We ran PET-OMAD-S (machine-learned potential) on Pd2PtCo3O6 (C2/m) and found that its volume is 10.1 Å³ per atom. We ran rev-vdW-DF2 on a 2D sheet of InBr (indium(I) bromide) (Cmcm) (number of layers: 2) and found that its electron affinity is 3.15 eV. When the point defect W_Mo (site 3 of 3) in Ti3Mo3Al2C4 (P3m1) (substituted fraction x = 1/12) is calculated with r2SCAN, the density of states within about 0.4 eV of the Fermi level is 0.395 states/eV per atom. We ran PET-OMAD-S+D3(BJ) (machine-learned potential) on In8Se5S3 (Cm) and found that its bulk modulus is 35 GPa.